First-principles data

Task: estimate the PET-OMAD-S (machine-learned potential) result for ordered Hg0.25Zn0.75Se [#156].
Answer: volume 24 A^3/atom